{"compound": "oxygen on a monolayer of Al on Pd on Al(111) at +2% strain", "method": "r²SCAN (our DFT code, free layers: 2, k points: 12, layers: 4)", "O adsorption energy from 1/2 to 1 ML [eV]": -5.69}
{"compound": "a Σ3(111) grain boundary in Cu, second form, with C in hole 1, in a 6-fold cell", "method": "r²SCAN (CP2K, on a learned potential's structure, mesh ang: 28, transmission mesh ang: 130)", "specific resistance [fΩ m²]": 0.433}